We ran r2SCAN on CaInTaO5 [No. 15] and found that its unsigned quadrupole coupling constant (QCC) of In is 144 MHz, its highest-frequency In NQR line is 23.4 MHz, its EFG tensor eigenvalue Vzz for Ta is 14.6 ×10²¹ V/m², its EFG asymmetry parameter η at the Ta site is 0.82, its unsigned quadrupole coupling constant (QCC) of Ta is 1118 MHz and its highest-frequency Ta NQR line is 222 MHz.

When ScZrZnAl [No. 99] is calculated with r2SCAN, the formation enthalpy is -0.4 eV atom⁻¹.

We ran r2SCAN on WPd2Au [No. 166] and found that its volume-specific absorption cross-section σ_abs/V of a small sphere in H₂O (400–700 nm) is 14 μm²/μm³ and its volume-specific absorption cross-section σ_abs/V of a small sphere in H₂O (700–1350 nm) is 3.4 μm²/μm³.

When Ni2RhTe4 [No. 74] is calculated with r2SCAN, the density of states at the Fermi level with spin-orbit coupling is 0.50 per eV per atom.

When NiFeS4 [No. 14] is calculated with r²SCAN shifted to the HSE06 gap, the long-wavelength index of refraction is 3.34, the electronic part of the relative permittivity (εel) is 11.2, the real part of the complex refractive index at 589 nm is 3.88, the static electronic birefringence is 0.043, the Δn(589 nm) is 0.134 and the threshold energy for direct absorption of 1 per micrometer is 2.20 eV.

We ran r²SCAN+rVV10 shifted to the HSE06 gap on La2Se3 [No. 164] and found that its computed absorption onset relative to the band gap is 0.10 eV, its threshold energy for direct absorption of 10 per micrometer is 2.99 eV, its absorption coefficient at 589 nm from direct transitions is 0.00 per μm and its photovoltaic efficiency limit of a 0.5 μm film from direct optical transitions is 9.9 %.

When Ni(BF4)2 [C2/c] is calculated with r²SCAN+U+rVV10, the μ_0M_s is 0.18 T.

When YScS3 [No. 62] is calculated with r2SCAN, the electron effective mass for density of states calculations is 2.4 m₀, the conduction-band effective DOS at room temperature is 9.4e+19 per cm³, the E_CB2 − E_CB1 is 0.00 eV, the valence-band hole effective mass is 0.64 m₀, the valence band DOS mass is 0.86 m₀ and the VB effective density of states at room temperature is 2e+19 per cm³.

We ran GW (G₀W₀@r²SCAN) on Ba3V2O7 [No. 139] and found that its computed Eg^dir is 1.44 eV, its computed Eg^SOC is 1.34 eV, its quasiparticle weight at the valence band maximum is 0.69 and its renormalisation factor Z at the conduction-band minimum is 0.70.

When Fr6RaCl8 [Fm-3m] is calculated with r²SCAN+rVV10, the formation enthalpy is -2.3 eV atom⁻¹.

When Ga2Te5 [No. 12] is calculated with r²SCAN+rVV10, the 44 component of the elastic stiffness tensor in Voigt notation is 21.3 GPa, the 55 component of the elastic stiffness tensor in Voigt notation is 13.4 GPa, the 66 component of the elastic stiffness tensor in Voigt notation is 12.3 GPa, the 15 component of the elastic stiffness tensor in Voigt notation is 1.7 GPa, the 25 component of the elastic stiffness tensor in Voigt notation is -3.8 GPa and the 35 component of the elastic stiffness tensor in Voigt notation is 5.4 GPa.

When BaNi2Sn2O7 [I4/mmm] is calculated with r²SCAN+U shifted to the HSE06 gap, the long-wavelength index of refraction is 2.02, the electronic part of the relative permittivity (εel) is 4.07, the real part of the complex refractive index at 589 nm is 2.06, the static electronic birefringence is 0.003, the Δn(589 nm) is 0.007 and the Abbe's number is 28.